First-principles data

1. Cl15 Ru1 Zr6 (space group Im-3m): r²SCAN+rVV10 main component V_zz of the EFG tensor at Zr -6.01 ×10²¹ V/m², η_Q(Zr) 0.00, magnitude of e²qQ/h at the Zr site 25.6 MHz, position of the highest-frequency peak in the zirconium NQR spectrum 7.68 MHz, main component V_zz of the EFG tensor at Ru 0.00 ×10²¹ V/m²